[optPBE-vdW] Ga₄InPSb₄ (R3m, no. 160): average DOS within approximately ±0.2 eV of the Fermi level = 0.076 states/eV per atom
[DFT-r2SCAN] CdMg2Cu2 (I4/mmm) (remark: doubtful): average DOS within approximately ±0.2 eV of the Fermi level = 0.303 states/eV per atom
[PBEsol+D3(BJ)] Al₅N₂Sb₃ (Imm2, no. 44): average DOS within approximately ±0.2 eV of the Fermi level = 0.199 states/eV per atom
[TM] Ir₅V (P4/mmm, no. 123): average DOS within approximately ±0.2 eV of the Fermi level = 0.866 states/eV per atom
[DFT (LDA)] MoW₄C₄ (I4/m, no. 87): average DOS within approximately ±0.2 eV of the Fermi level = 0.561 states/eV per atom
[LDA (VWN)] L11 PtCu (R-3m): average DOS within approximately ±0.2 eV of the Fermi level = 0.433 states/eV per atom, average band velocity magnitude at E_F = 7.298 10⁵ m/s
[optB86b-vdW] In₄BSb₅ (R3m, no. 160): average DOS within approximately ±0.2 eV of the Fermi level = 0.093 states/eV per atom
[revTPSS] PtAgCu2 (P2/m): average DOS within approximately ±0.2 eV of the Fermi level = 0.346 states/eV per atom, average band velocity magnitude at E_F = 7.224 10⁵ m/s
[DFT-HSE06] IrIn6 (P4/mmm), -1% biaxial strain in the (001) plane: average DOS within approximately ±0.2 eV of the Fermi level = 0.425 states/eV per atom, energy difference ΔE with respect to the unstrained lattice = 1.638 meV/atom, mean in-plane stress (negative in compression) = -1.001 GPa
[DFT-PBEsol] Mn₄TiSc (F4̄3m, no. 216), -2% biaxial strain parallel to (111): average DOS within approximately ±0.2 eV of the Fermi level = 1.207 states/eV per atom, spin polarization around the Fermi energy = 27.67 %, maximum atom-resolved spin moment = 0.857 Bohr magnetons, energy difference ΔE with respect to the unstrained lattice = 7.872 meV/atom, mean in-plane stress (negative in compression) = -5.487 GPa
[DFT (LDA)] Pd₄NbTi (Pmmm, no. 47): average DOS within approximately ±0.2 eV of the Fermi level = 0.730 states/eV per atom
[DFT-PBEsol] Pt₃Ta₂ (I4/mmm, no. 139): average DOS within approximately ±0.2 eV of the Fermi level = 0.887 states/eV per atom
[DFT (LDA)] platinum silicide (PtSi) (C2/m, no. 12): average DOS within approximately ±0.2 eV of the Fermi level = 0.293 states/eV per atom, average band velocity magnitude at E_F = 10.78 10⁵ m/s
[BLYP] Cu₂LaMgGe₂ (P3̄m1, no. 164), at the lattice parameters of MgLaPd₂Ge₂: average DOS within approximately ±0.2 eV of the Fermi level = 0.442 states/eV per atom
[DFT-r2SCAN] Ir₂WSi₂ (P3̄m1, no. 164): average DOS within approximately ±0.2 eV of the Fermi level = 0.618 states/eV per atom, direction-averaged ω_p = 5.705 eV, Drude ħω_p (ab-plane component) = 5.639 eV, c-axis Drude plasma frequency = 5.834 eV, product of resistivity and electron mean free path, averaged over directions = 9.543 10⁻¹⁶ Ω m², basal-plane ρλ = 9.817 10⁻¹⁶ Ω m²
[HSEsol] W₃Mo₅ (Cmmm, no. 65): average DOS within approximately ±0.2 eV of the Fermi level = 0.412 states/eV per atom